Calculated properties

Q: What does the Boltzmann equation for a metal (r2SCAN, scaled by Ziman's formula, with PBEsol's spin-orbit correction) give for HfNi2Al5 in I4/mmm?
A: The phonon-limited resistivity at 77 K by Ziman's formula in r2SCAN, with any correction for spin-orbit coupling is 1.57 μΩ cm.

Q: What does the Boltzmann equation for a metal (r2SCAN, scaled by Ziman's formula, with PBEsol's spin-orbit correction) give for Li3Ir2In3 in R3m?
A: The phonon-limited resistivity at 77 K by Ziman's formula in r2SCAN, with any correction for spin-orbit coupling is 2.99 μΩ cm.